First-principles data

HSE06 on r2SCAN geometries gives a Zn atom (bonded to 4 O; 3.80 Å from the defect) at an O vacancy holding one H (charge +1; as H on metal; the missing O was bonded to 2 In and 1 Ga; nearest metals Ga at 1.8 Å, In at 2.3 Å, In at 2.4 Å, Ga at 3.3 Å and In at 3.4 Å) in reduced-density amorphous InGaZnO4 (ρ = 5.24 g cm⁻³) (remark: such values missed their lab check; a learned potential made the glass) a ⁶⁷Zn NQCC (C_Q) of 26.5 MHz.

HSE06 on r2SCAN geometries gives a Zn atom (bonded to 3 O; to 4 O without the defect; 3.56 Å from the defect) at an O vacancy holding one H (charge +1; as H on metal; the missing O was bonded to 4 Zn; nearest metals Zn at 1.7 Å, Zn at 2.1 Å, Zn at 2.8 Å, Zn at 3.2 Å and Zn at 3.6 Å) in amorphous Ga-Zn mixed oxide with a molar Ga-to-Zn ratio of 1:5 (remark: such values missed their lab check; a learned potential made the glass; includes a lasting rearrangement of the glass) a ⁶⁷Zn NQCC (C_Q) of 48.6 MHz.

HSE06 on r2SCAN geometries predicts that a Zn atom (bonded to 4 O at 1.89 to 2.11 Å) in amorphous In-Ga-Zn oxide (In:Ga:Zn = 4:2:3) (defect-free, quenched sample 3) (remark: such values missed their lab check; a learned potential made the glass; the sign means little, as η is near 1) has a ⁶⁷Zn NQCC (C_Q) of -26.2 MHz.

HSE06 on r2SCAN geometries predicts that a Zn atom (bonded to 4 O; 2.93 Å from the defect) at an O vacancy holding two H (charge 0; as two H on metals; the missing O was bonded to 1 In and 3 Zn; nearest metals Zn at 2.0 Å, Zn at 2.1 Å, In at 2.4 Å, Zn at 2.6 Å and Zn at 2.6 Å) in amorphous In-Zn mixed oxide with a molar In-to-Zn ratio of 1:5 (remark: such values missed their lab check; a learned potential made the glass) has a ⁶⁷Zn NQCC (C_Q) of 16.9 MHz.

r2SCAN gives a Zn atom (bonded to 4 O; 3.13 Å from the defect) at an O vacancy (charge 0; the missing O was bonded to 2 In and 2 Zn; nearest metals In at 1.7 Å, Zn at 2.3 Å, In at 2.5 Å, Zn at 2.6 Å and Zn at 3.1 Å) in amorphous In-Zn oxide (In:Zn = 1:3) (remark: such values missed their lab check; a learned potential made the glass; it may ionize in a larger cell; includes a lasting rearrangement of the glass) a ⁶⁷Zn NQCC (C_Q) of 22.5 MHz and an asymmetry parameter η of the electric field gradient tensor of 0.79.

HSE06 on r2SCAN geometries predicts that a Zn atom (bonded to 4 O; 3.80 Å from the defect) at an O vacancy (charge 0; the missing O was bonded to 1 Ga and 2 Zn; nearest metals Ga at 1.5 Å, Zn at 1.7 Å, Zn at 1.7 Å, Zn at 3.4 Å and Zn at 3.4 Å) in amorphous In-Ga-Zn-O (In:Ga:Zn = 1:1:4) (remark: such values missed their lab check; a learned potential made the glass) has a ⁶⁷Zn NQCC (C_Q) of 21.3 MHz.

LAK on r2SCAN geometries predicts that a Zn atom (bonded to 4 O; 2.44 Å from the defect) at interstitial H (charge -1; as a hydroxyl; nearest metals Zn at 2.4 Å, Zn at 2.4 Å, Zn at 2.5 Å, Ga at 2.8 Å and In at 3.0 Å) in amorphous In-Ga-Zn-O (In:Ga:Zn = 1:1:2) (remark: such values missed their lab check; a learned potential made the glass; it may ionize in a larger cell; metals trap two of the electrons, and in HSE06 such forms are almost never as stable as charge +1) has a ⁶⁷Zn NQCC (C_Q) of 30.1 MHz.

r2SCAN predicts that a Zn atom (bonded to 4 O at 1.93 to 2.06 Å) in amorphous Ga-Zn mixed oxide with a molar Ga-to-Zn ratio of 2:1 (quenched sample no. 1, free of defects) (remark: such values missed their lab check; a learned potential made the glass) has a ⁶⁷Zn NQCC (C_Q) of 15.9 MHz and an asymmetry parameter η of the electric field gradient tensor of 0.47.

r2SCAN gives a Zn atom (bonded to 4 O; 2.28 Å from the defect) at interstitial H (charge -1; as a hydroxyl; nearest metals Zn at 2.3 Å, Ga at 2.4 Å, Ga at 2.4 Å, In at 2.8 Å and In at 3.2 Å) in amorphous In-Ga-Zn oxide (In:Ga:Zn = 1:3:2) (remark: such values missed their lab check; a learned potential made the glass; metals trap two of the electrons, and in HSE06 such forms are almost never as stable as charge +1; includes a lasting rearrangement of the glass) a ⁶⁷Zn NQCC (C_Q) of -26.6 MHz and an asymmetry parameter η of the electric field gradient tensor of 0.83.

r2SCAN gives a Zn atom (bonded to 4 O; 3.62 Å from the defect) (the lower in coupling of 2 such) at interstitial H (charge +1; as a hydroxyl; nearest metals Zn at 2.2 Å, Zn at 2.4 Å, Zn at 2.4 Å, Ga at 2.6 Å and Zn at 2.8 Å) in amorphous In-Ga-Zn-O (In:Ga:Zn = 1:3:6) (remark: such values missed their lab check; a learned potential made the glass; includes a lasting rearrangement of the glass; the sign means little, as η is near 1) a ⁶⁷Zn NQCC (C_Q) of 25.8 MHz and an asymmetry parameter η of the electric field gradient tensor of 0.92.

r2SCAN predicts that a Zn atom (bonded to 4 O; 3.09 Å from the defect) at an O vacancy holding one H (charge +1; as H on metal; the missing O was bonded to 3 In; nearest metals In at 2.0 Å, In at 2.3 Å, In at 2.5 Å, Zn at 3.6 Å and In at 3.7 Å) in amorphous In-Ga-Zn-O (In:Ga:Zn = 3:1:2) (remark: such values missed their lab check; a learned potential made the glass; the sign means little, as η is near 1) has a ⁶⁷Zn NQCC (C_Q) of 22.4 MHz and an asymmetry parameter η of the electric field gradient tensor of 0.97.

HSE06 on r2SCAN geometries gives a Zn atom (bonded to 5 O at 1.95 to 2.13 Å) in amorphous In-Ga-Zn-O (In:Ga:Zn = 5:1:6) (quenched sample no. 1, free of defects) (remark: such values missed their lab check; a learned potential made the glass) a ⁶⁷Zn NQCC (C_Q) of 14.1 MHz.